Calculated properties

With PBEsol, we obtain for Cu self-diffusion along the Σ9 (111)/(-1-15)[1-10] asymmetric tilt grain boundary in fcc Cu (remark: the same calculation in r2SCAN missed its lab check) a diffusion activation energy along [1-10], including any defect formation of 1.12 eV and a diffusion activation energy along [11-2], including any defect formation of 1.55 eV. With RPBE, we obtain for Mo self-diffusion along the Σ19 (116)[1-10] symmetric tilt grain boundary in bcc Mo (remark: the same calculation in r2SCAN missed its lab check) a diffusion activation energy along [1-10], including any defect formation of 1.09 eV. With RPBE, we obtain for C diffusion in fcc Rh (bulk) (remark: the same calculation in r2SCAN missed its lab check) a Q = E_f + Em (E_f = 0 if no defect must form) of 1.54 eV. Calculations on intergranular diffusion of Ge along the Σ5 (310)[001] symmetrical tilt boundary in fcc Au with RPBE (remark: the same calculation in r2SCAN missed its lab check; may depend on the cell's width) yield a diffusion activation energy along [001], including any defect formation of 0.51 eV, a change in diffusion activation energy from bulk to boundary (direction of lowest activation energy) of -0.07 eV and an Ea,gb(min) − Ea,bulk + ΔE_seg of -0.53 eV.